- α-GaN, ruthenium at an interstitial site, charge +1, spin 1/2, about Cs symmetry, nucleus: Ga with 4 N at 1.83 to 2.08 Å and 1 Ru at 2.28 Å, 2.28 Å from the atom with the most spin: hybrid DFT (HSE06) (remark: this charge is never the stable one; the isotropic part lacks core polarization) principal ⁶⁹Ga hyperfine value (smallest in size) -39.3 MHz, principal ⁶⁹Ga hyperfine value (middle in size) -41.4 MHz, principal ⁶⁹Ga hyperfine value (largest in size) -43.0 MHz